Computed values

At the DFT-r2SCAN level, orthorhombic Ca$_3$Pd$_3$In (Cmcm, orthorhombic) shows a ρλ along the worst axis of 29.4 ×10⁻¹⁶ Ω m².

According to DFT-r2SCAN, orthorhombic Sc$_5$In$_2$Ga$_2$ (Cmce, orthorhombic) has a ρλ along the worst axis of 39.5 ×10⁻¹⁶ Ω m² and a spin polarisation of the current of -14 %.

At the DFT-r2SCAN level, tetragonal TiTa$_2$B$_2$ (P4/mbm, tetragonal) shows a ρλ along the worst axis of 11.7 ×10⁻¹⁶ Ω m².

According to DFT-r2SCAN, tetragonal Y$_5$Ir$_2$Ge (I4/mcm, tetragonal) has a ρλ along the worst axis of 24.1 ×10⁻¹⁶ Ω m².

According to DFT-r2SCAN, monoclinic BaMg$_9$Au$_3$ (C2/m, monoclinic) has a ρλ along the worst axis of 20.8 ×10⁻¹⁶ Ω m².

At the r²SCAN+U level, brownmillerite Ca$_2$Co$_2$O$_5$ (Pbcm, orthorhombic) shows a ρλ along the worst axis of 93.2 ×10⁻¹⁶ Ω m² and a spin polarisation of the current of -100 %.

At the DFT-r2SCAN level, BiZrIrO6 (P-31c) shows a ρλ along the worst axis of 83.2 ×10⁻¹⁶ Ω m² and a spin polarisation of the current of -100 %.

At the DFT-r2SCAN level, AlB2-type tantalum diboride shows a ρλ along the worst axis of 5.85 ×10⁻¹⁶ Ω m².